La8CoPd3 (No. 166) by DFT (r2SCAN) => density of states N(E) averaged over approximately EF ± 0.4 eV 1.025 states/eV per atom
Zr2SSeTe2 (Pm), sheet, 2 layers by HSE06+D3(BJ) => IP 5.09 eV
Ir4Cu (No. 87), (101) facet, 6.4 Å thick film by vdW-DF-cx => vacuum work function 4.51 eV
La5As2P2Sb (No. 12) by MACE-MPA-0 (machine-learned potential) => GH 40.18 GPa, Young's modulus (Voigt–Reuss–Hill average) 98.63 GPa, maximum phonon frequency at Γ (simulation cell) 225.3 cm⁻¹, alloy formation enthalpy from the C2/m parent compounds La5P4Sb and La5As4Sb 4.970 meV per atom, Voigt-Reuss-Hill Poisson ratio ν_VRH 0.227, longitudinal sound speed in the polycrystalline material 4.470 km s⁻¹
Ca2PbI6 (No. 166), V_{I}[0] defect (site 3 of 3), supercell of 36 atoms by SCAN+rVV10 => net μ_spin per cell 1 μB, max. atomic spin moment ms 0.118 μB
V2NbTa2C5 (No. 139), (110) facet, 8.7 Å thick film by DFT (r2SCAN) => mean nearest-neighbour (NN) spacing 2.052 Å, slab thickness d between the centres of the outermost atoms 6.821 Å, minimum interatomic distance 1.910 Å
Mg3Cd5S6Se2 (Cm) by DFT (r2SCAN) => lattice parameter a 27.91 Å, lattice parameter b 4.159 Å, unit-cell parameter c 7.185 Å
MgLa2Pd3As4 (No. 21), Ag_{Pd} defect (4-fold site), 1 out of 9 by vdW-DF2 (remark: doubtful: it relaxed to a cell whose proportions differ from the given one's by over 8%) => density of states N(E) averaged over approximately EF ± 0.4 eV 0.345 states/eV per atom